First-principles data

Ge–Si bond oxidation in Ge(SiH3)(OH)2-SiH3 (SiGe model cluster) by aqueous HO2⁻, 1 M etchant, +2 explicit H2O, multi-step oxidation by ωB97M-V/SMD//B3LYP-D4 (remark: this method missed its lab check; another path, with a much lower barrier, may be taken instead; ωB97M-V's barriers for Ge and SiGe are far above those from measured etch rates) => Gibbs energy barrier at 25 °C (largest rise from the reactants or any minimum reached first) 44.3 kJ/mol, log10 of the Eyring rate per bond in s⁻¹ (25 °C, 1 mol/L of etchant) 5.0
the aqueous cleavage of the Si-Sn bond of SiF3-SnH3 (a cluster model of SiGeSn) by water, 3 further explicit waters, in pure water, associative path by DLPNO-CCSD(T)/CBS//B3LYP-D4 plus ωB97M-V/SMD solvation (remark: this method missed its lab check) => Gibbs energy barrier at 25 °C (largest rise from the reactants or any minimum reached first) 65.4 kJ/mol, log10 of the Eyring rate per bond in s⁻¹ (25 °C, in pure water) 1.3
aqueous GeH2(GeH3)–H + F⁻ reaction (Ge–H scission, cluster model of germanium), 3 additional explicit water molecules, 1 M etchant, direct pathway without adduct formation by PBE0-D3(BJ)/SMD//B3LYP-D4 (remark: this method missed its lab check; ωB97M-V's barriers for Ge and SiGe are far above those from measured etch rates) => Gibbs energy barrier at 25 °C (largest rise from the reactants or any minimum reached first) 166.9 kJ/mol, log10 of the Eyring rate per bond in s⁻¹ (25 °C, 1 mol/L of etchant) -16.4
Si-Si scission by HF2⁻(aq) (Si model cluster: SiH2(OH)-SiH2OH), extra explicit waters: 3, etchant: 1 M, mechanism: associative by ωB97M-V/SMD//B3LYP-D4 (remark: this method missed its lab check) => Gibbs energy barrier at 25 °C (largest rise from the reactants or any minimum reached first) 67.6 kJ/mol, log10 of the Eyring rate per bond in s⁻¹ (25 °C, 1 mol/L of etchant) 0.9, log10 of the second-order Eyring rate constant per bond in L mol⁻¹ s⁻¹ (25 °C, dilute limit) 0.9
aqueous cleavage of the B-O bond of [B(OH)3-OSiH3]⁻ (a cluster model of borosilicate glass) by water (helped by H3PO4), 3 more waters included explicitly, 1 mol dm⁻³ etchant, proceeds dissociatively by PBE0-D3(BJ)/SMD//B3LYP-D4 (remark: this method missed its lab check) => Gibbs energy barrier at 25 °C (largest rise from the reactants or any minimum reached first) 47.1 kJ/mol, log10 of the Eyring rate per bond in s⁻¹ (25 °C, 1 mol/L of etchant) 4.5
aqueous oxidation of the Si-Ge bond of SiH-Ge at a corner of a ten-atom cage cut from silicon and capped with H, as on a (111) face, with Si elsewhere (a cluster model of SiGe) by HO2⁻, 1 M etchant, +3 explicit H2O, multi-step oxidation by PBE0-D3(BJ)/SMD//B3LYP-D4 (remark: this method missed its lab check; ωB97M-V's barriers for Ge and SiGe are far above those from measured etch rates) => Gibbs energy barrier at 25 °C (largest rise from the reactants or any minimum reached first) 54.5 kJ/mol, log10 of the Eyring rate per bond in s⁻¹ (25 °C, 1 mol/L of etchant) 3.2
aqueous cleavage of the Si-N bond of SiF3-N(SiH3)2 (a cluster model of silicon nitride) by HO2⁻ (keeping its O-O bond), extra explicit waters: 3, etchant: 1 M, mechanism: associative by PBE0-D3(BJ)/SMD//B3LYP-D4 (remark: this method missed its lab check; ωB97M-V's Si-N barriers are far below those from measured etch rates) => Gibbs energy barrier at 25 °C (largest rise from the reactants or any minimum reached first, even off the path) 73.7 kJ/mol, log10 of the Eyring rate per bond in s⁻¹ (25 °C, 1 mol/L of etchant) -0.1
the aqueous cleavage of the Si-H bond of Si(OH)3-H by water, 3 further explicit waters, in pure water, an alternative to the lowest path found, associative path by r²SCAN-D4/SMD//B3LYP-D4 (remark: this method missed its lab check) => Gibbs energy barrier at 25 °C (largest rise from the reactants or any minimum reached first) 86.7 kJ/mol
the aqueous cleavage of the Ge-H bond of Ge(GeH3)2F-H (a cluster model of germanium) by HF, 3 further explicit waters, etchant at 1 mol/L, an alternative to the lowest path found, direct path with no adduct by PBE0-D3(BJ)/SMD//B3LYP-D4 (remark: this method missed its lab check; ωB97M-V's barriers for Ge and SiGe are far above those from measured etch rates) => Gibbs energy barrier at 25 °C (largest rise from the reactants or any minimum reached first) 120.4 kJ/mol
reaction of Si(OH)2F–OSi(OH)3 (model compound for SiO2) with HF and the H3O⁺ ion that cleaves the Si–O linkage in water, 3 extra explicit H2O, [preassociated etchant] = 1 M, associative mechanism by r²SCAN-D4/SMD//B3LYP-D4 (remark: this method missed its lab check) => Gibbs energy barrier at 25 °C (largest rise from the reactants or any minimum reached first) 35.7 kJ/mol, log10 of the Eyring rate per bond in s⁻¹ (25 °C, 1 mol/L of preassociated etchant) 6.5
the aqueous cleavage of the Si-O bond of Si(OH)2(O⁻)-OSiH3 (a cluster model of SiO2 in an alkali) by HF with H3O⁺, 3 further explicit waters, etchant at 1 mol/L, its parts already together, associative path by r²SCAN-D4/SMD//B3LYP-D4 (remark: this method missed its lab check) => Gibbs energy barrier at 25 °C (largest rise from the reactants or any minimum reached first) 36.0 kJ/mol, log10 of the Eyring rate per bond in s⁻¹ (25 °C, 1 mol/L of preassociated etchant) 6.5
breaking of the Ga-N bond in a cluster model of GaN, Ga(OH)2(H2O)-NH2, on reaction with HF in the aqueous phase, pathway with the entering group first bound to the metal, at 1 M etchant with 3 more explicit waters by PBE0-D3(BJ)/SMD//B3LYP-D4 (remark: this method missed its lab check; the metal has fewer neighbors than in many solids, so may react far more easily than its film; the metal may hold too few waters; ωB97M-V's barriers on metals are below measured ones) => Gibbs energy barrier at 25 °C (largest rise from the reactants or any minimum reached first) 44.5 kJ/mol, log10 of the Eyring rate per bond in s⁻¹ (25 °C, 1 mol/L of etchant) 5.0